Simulation summary

| Formula | Case | Theory | Remark | Band position with Morse anharmonic correction [cm⁻¹] |
|---|---|---|---|---|
| (101) surface of α-cristobalite SiO2 with 4.9 Q³ silanols/nm² | band of the O-H stretch of hydrogen-bonded OH bonded to Si (one mode per cell) at the reacting site after the step O-HfCl3* + H2O → O-HfCl2(OH)* + HCl (earlier: HfCl4 binds at O-H and loses Cl as HCl), A_cell = 1.6 nm² | r2SCAN+rVV10 | such values missed their lab check in r2SCAN+rVV10; the product may have lower forms; rough for a hydrogen-bonded group | 3148 |